Simulation summary

Calculations on MgAu2F8 [C2/m] with HSE06+D3 yield a calculated E<sub>g</sub>^dir of 3.859 eV.

With r²SCAN, we obtain for Bi substituting for Sn in SnGe7 [C2/m] (1 in 4) an a of 14.26 Å, a b of 8.259 Å, a c lattice constant of 7.118 Å, an average nearest-neighbor distance at the 4-coordinate dopant site of 2.733 Å and a change in cell volume per atom of 1.612 %.

With HSE, we obtain for Mn<sub>2</sub>CaNP (100) [Cmcm] (3.6 Å thin film) an average DOS within approximately ±0.2 eV of the Fermi level of 0.152 states/eV per atom, a degree of spin polarisation around E<sub>F</sub> of 93.73 % and a largest atomic spin magnetic moment of 3.800 μB.

With LDA, we obtain for the (10-10) surface plane of manganese germanide Mn<sub>2</sub>Ge [P6<sub>3</sub>/mmc] (10.7 Å thin film) (remark: doubtful: it includes the strain energy of another functional's geometry) a surface formation energy of 2.28 J/m2.

With r²SCAN, we obtain for the (110) surface of Nb2Ru3In [P4/mmm] (4.5 Å film) an E<sub>vac</sub> − E<sub>F</sub> of 4.55 eV.

With vdW-DF-cx, we obtain for the (110) surface of Ni3Cu [P4/mmm] (8.7 Å film) a magnetization M of 0.45 Bohr magnetons per atom.

Calculations on intermetallic IrCo<sub>5</sub>Al<sub>6</sub> (010) [Cmmm] (12.1 Å thin film) with vdW-DF-cx yield an E<sub>vac</sub> − E<sub>F</sub> of 4.79 eV.

With r2SCAN+rVV10, we obtain for intermetallic Nb<sub>2</sub>Co (101) [I4/mcm] (7.7 Å thin film) an average DOS within approximately ±0.2 eV of the Fermi level of 1.125 states/eV per atom.

Calculations on a neutral carbon vacancy (next to 5 Hf and 1 Nb) in hafnium niobium carbide Hf<sub>3</sub>NbC<sub>4</sub> [Cmmm] (simulation box of 32 atoms) with r2SCAN+SOC yield an average DOS within approximately ±0.4 eV of the Fermi level of 0.214 states/eV per atom.

Calculations on a neutral aluminum-on-gallium antisite defect in ordered Sc<sub>0.4</sub>Ga<sub>0.2</sub>Al<sub>0.4</sub>N [R-3m] (supercell size: 40 atoms, reference: pure elements) with AM05 (remark: doubtful: it includes the strain energy of another functional's geometry) yield a formation energy of -2.29 eV.

Calculations on the (001) surface of BaTiO3 [C2/c] (11.9 Å film) with LDA yield a calculated E<sub>g</sub>^dir of 3.972 eV. In experiments on bulk BaTiO3 (tetragonal, P4mm), the smallest direct gap is 3.13 eV (single crystal, 298 K, from k^2 extrapolation, optical absorption edge).

With HSE, we obtain for a neutral O vacancy (site 2 of 8) in MgGeNb2O8 [Cm] (36-atom cell) a calculated largest eigenvalue gap in the neighborhood of the Fermi level of 2.588 eV and a calculated E<sub>LUMO</sub> − E<sub>HOMO</sub> of 2.588 eV.

With GGA-PBEsol, we obtain for a neutral copper vacancy (next to 3 Al and 6 Y) in intermetallic YCuAl [P-62m] (supercell size: 27 atoms, reference: pure elements) a formation energy of 1.07 eV.

With r2SCAN+SOC, we obtain for intermetallic La<sub>4</sub>RuIr (100) [Cmmm] (4.7 Å thin film) (remark: doubtful) an average DOS within approximately ±0.2 eV of the Fermi level of 1.059 states/eV per atom.

Calculations on FeSi<sub>4</sub>As<sub>2</sub>P<sub>2</sub> [P1] with HSE yield a calculated E<sub>g</sub> of 1.77 eV.

With GGA-PBEsol, we obtain for the strontium lanthanum platinum phosphide SrLaPt<sub>2</sub>P<sub>2</sub> [P-3m1] a volume of 21.0 A^3/atom.

With HSE, we obtain for Hg<sub>3</sub>Cd<sub>4</sub>SeTe<sub>6</sub> [P1] a calculated largest eigenvalue gap in the neighborhood of the Fermi level of 0.623 eV and a calculated E<sub>LUMO</sub> − E<sub>HOMO</sub> of 0.623 eV.

With r²SCAN, we obtain for a (101) slab of CaBaAsF (ca. 8 Å thick, in the ordered crystal's own setting, outermost Ca sites occupied by Cd) a conduction band minimum below the vacuum level of 2.57 eV.

Calculations on CdGeP<sub>2</sub> chalcopyrite with HSE yield an absorption edge at α = 10 μm⁻¹ of 2.556 eV, an optical reflectance for 589 nm light of 33.28 %, a real part of the complex refractive index at 589 nm of 3.721, an extinction coefficient at 589 nm of 0.144, a real part of the complex refractive index at 193 nm of 1.891 and an extinction coefficient at 193 nm of 2.603. Experimentally, it has a refractive index of 3.15 (chalcopyrite, at 10600 nm).

With r²SCAN, we obtain for La<sub>5</sub>As<sub>4</sub>Bi (11-20) [R-3m] (6.5 Å thin film) an average DOS within approximately ±0.2 eV of the Fermi level of 0.494 states/eV per atom.

Calculations on Be substituting for Al in RuAl2 [Fddd] (1 in 32) with BEEF-vdW (remark: doubtful: it includes the strain energy of another functional's geometry) yield a ΔE<sub>sub</sub> of 0.96 eV.

With r²SCAN, we obtain for BeLiNaGeSe<sub>4</sub> [I-4] a volume of 23.1 A^3/atom.

Calculations on a neutral Al interstitial in Ti2AlSn [P4/mmm] (32-atom cell) with GGA-PBEsol yield an average DOS within approximately ±0.4 eV of the Fermi level of 0.758 states/eV per atom.

With r²SCAN, we obtain for a bismuth substitutional on titanium in magnesium titanium tantalum oxide MgTiTa<sub>2</sub>O<sub>8</sub> [C2] (1 in every 4 substituted) an a of 6.755 Å, a b of 10.65 Å, a c lattice constant of 4.908 Å, an average nearest-neighbor distance at the 4-coordinate dopant site of 2.155 Å and a change in cell volume per atom of 3.218 %.

With GGA-PBEsol, we obtain for Pb substituting for Al in Mn2CoAl [F-43m] (1 in 8) (remark: doubtful) a ΔE<sub>sub</sub> of 3.10 eV.

Calculations on an antimony substitutional on tin in SnGeSi<sub>4</sub> [I-4m2] (1 in every 5 substituted) with GGA-PBEsol (remark: doubtful) yield a ΔE<sub>sub</sub> of 0.48 eV.

With GGA-PBEsol, we obtain for a sulfur substitutional on selenium (site 2 of 3) in Zn<sub>5</sub>HgSe<sub>3</sub>Te<sub>3</sub> [P3m1] (1 in every 12 substituted) a ΔE<sub>sub</sub> of -0.09 eV.

Calculations on D0a Ni<sub>3</sub>Mo with HSE yield a calculated E<sub>g</sub> of 0.00 eV.

Calculations on the (110) surface of WMn2Ga [P4/mmm] (6.3 Å film) with r²SCAN (remark: doubtful) yield a surface formation energy of 1.90 J/m2.

With r²SCAN, we obtain for an antimony substitutional on arsenic in lanthanum palladium arsenide LaPdAs [P6<sub>3</sub>/mmc] (1 in every 8 substituted) a ΔE<sub>sub</sub> of 0.57 eV.

With GGA-PBEsol, we obtain for the (100) surface of LaGaAl3 [I4mm] (8.5 Å film) an average DOS within approximately ±0.2 eV of the Fermi level of 0.502 states/eV per atom.

With HISS, we obtain for the (10-10) surface of Pd2NiAu [R-3m] (6.4 Å film) (remark: doubtful: it includes the strain energy of another functional's geometry) a surface formation energy of 1.49 J/m2.